DFT results

We ran r2SCAN meta-GGA on YNi2Th2N5 [Immm] and found that its E_form is -1.20 eV atom⁻¹.
When ReOsAl3Si [Amm2] is calculated with r2SCAN meta-GGA, the E_form is -0.54 eV atom⁻¹.
We ran r2SCAN meta-GGA on Co2NiGa3 [P21/m] and found that its E_form is -0.25 eV atom⁻¹.
We ran r2SCAN meta-GGA on Li2Ca2O3 [R-3m] and found that its E_form is -2.68 eV atom⁻¹.
When La3Ni4Ge2Si2 [I4/mmm] is calculated with r2SCAN+rVV10, the E_form is -0.73 eV atom⁻¹.
We ran r2SCAN meta-GGA on SrAlB3O7 [Cmme] and found that its E_form is -2.96 eV atom⁻¹.
We ran r2SCAN+rVV10 on Pb2Bi2O2S3 [C2/m] and found that its E_form is -0.89 eV atom⁻¹.
When LaTeI [P21/c] is calculated with r2SCAN meta-GGA, the E_form is -1.82 eV atom⁻¹.